Calculated properties

## ordered SnMgS0.5Se1.5 (space group P3m1), at the lattice parameters of Pb2Mg2SSe3
PBEsol results
electron effective mass m*: 0.41 m0

## C8H10N2O6 (space group P1), at p = 1.5 GPa
r2SCAN+rVV10 results
electron effective mass m*: 4.15 m0

## antimony pentachloride (space group P63/mmc)
rev-vdW-DF2 results
electron effective mass m*: 0.41 m0

## Cd5OTe4 (space group I-4m2), -3.6% uniaxial strain parallel to [001]
PBEsol results
electron effective mass m*: 0.05 m0